Simulation summary

With DFT-PBEsol, we obtain for substitutional Zr on the Pt site in PtCu$_3$ (space group Pm$\bar{3}$m) (1 in 8) a substitution energy of 0.42 eV.
With DFT-r2SCAN, we obtain for substitutional Sb on the Ru site in CsCl-type ruthenium monosilicide (space group Pm$\bar{3}$m) (1 in 16) (remark: doubtful: two programs disagree under PBEsol) a substitution energy of 7.04 eV.
Calculations on substitutional Hf on the Ti site (next to 2 Ir and 6 Ru) in Ti$_6$Ru$_5$Ir (space group Immm) (1 in 12) with optPBE-vdW (remark: doubtful: it includes the strain energy of another functional's geometry) yield a substitution energy of 0.13 eV.
Calculations on substitutional Pt on the Co site (next to 7 Co, 6 Ge and 1 Ni) in Co$_5$Ni$_2$Ge$_4$ (space group P3m1) (1 in 15) with AM05 (remark: doubtful: it includes the strain energy of another functional's geometry) yield a substitution energy of -0.17 eV.